First-principles data

Mn adatom on Hf(0001) | GGA-PBEsol (remark: the adatom is metastable, as it's lower once it enters or rearranges the surface) | distance to the nearest Hf atom (at its lowest site) 2.65 Å | height above the clean surface's outermost atom (at its lowest site) 1.95 Å | magnitude of its Hirshfeld spin moment (at its lowest site) 3.58 μB